Computed values

V$_6$PtSi (Pm-3, no. 200), neutral vanadium-on-silicon antisite, 32-atom supercell, referenced to the pure elements | PBE | energy of formation 1.24 eV
AlIn$_5$P$_5$As (P1, no. 1) | PBE+D3(BJ) | hole eff. mass (directional harmonic avg.) 0.192 m_e
AgCu$_2$Sn, slab cut parallel to the (100) plane, roughly 9 angstroms thick, using the ordered phase's crystallographic axes, outermost tin atoms replaced by tantalum | r2SCAN | calculated bandgap energy 0.00 eV
rock-salt InN (Fm-3m, no. 225) | PET-MAD-S 1.6 (machine-learned potential) | maximum zone-centre phonon frequency ω$_{max}$ of the modelled cell 491.9 cm-1
Sc$_2$MnSe$_4$ (Fd-3m, no. 227), neutral vacancy on the manganese sublattice ($\mathrm{V_{Mn}}$), 28-atom simulation cell | AM05 | net spin magnetization integrated over the cell 13 Bohr magnetons | largest local magnetic moment (spin contribution) 4.199 Bohr magnetons
ZrO2, (010) film, about 10 Å thick, with Se for the outermost O | r2SCAN | ionization potential (IP) 6.80 eV
TiHfCN (R3m, no. 160), (11-20) surface, 4.7 Å thick film | PET-OMat-S (machine-learned potential) | surface energy 3.16 J m-2
ordered Sn$_{0.5}$Ge$_{0.5}$Te (Cm, no. 8) | PBEsol | calculated bandgap energy 0.18 eV